Simulation summary

PBEsol run on monoclinic ZnIn2SnN4 [Pm] finished: mean atomic volume = 14.5 Å³ per atom
EAM (force field) run on orthorhombic Ti4MoCo [Cmmm] finished: mean atomic volume = 16.3 Å³ per atom
r2SCAN run on trigonal ordered LuIn0.5Ga0.5CO [P3m1] finished: mean atomic volume = 14.1 Å³ per atom
PBEsol run on hexagonal HfZr5N6 [P-62m] finished: mean atomic volume = 12.9 Å³ per atom
PBEsol run on trigonal ordered In0.75Al0.25As0.5Sb0.5 [P3m1] finished: mean atomic volume = 29.9 Å³ per atom
PET-OMat-S (machine-learned potential) run on trigonal LaInWO6 [P312] finished: mean atomic volume = 14.8 Å³ per atom
r2SCAN run on monoclinic ordered In0.25Al0.75P0.5Sb0.25As0.25 [Cm], -2% biaxial strain in the (100) plane finished: mean atomic volume = 23.6 Å³ per atom
PBE0-1/3 run on orthorhombic Mg2AgH5 [Cmcm] finished: mean atomic volume = 10.9 Å³ per atom